Task: estimate the DFT-PBEsol result for Pb₂Sn₂Au₂Sr₃ (#8).
Answer: E_form -0.59 eV atom⁻¹

Q: What does DFT-r2SCAN give for Ge(Si) (5-fold site) in FeLaSi₂ (#63) (1/16 substitution)?
A: The lattice parameter along the a axis is 4.169 Å, the length of lattice vector b is 17.19 Å, the cell parameter along the c axis is 4.046 Å, the ⟨dNN⟩ (dopant site, 5-fold coordination) is 2.404 Å and the change in cell volume per atom is 0.507 %.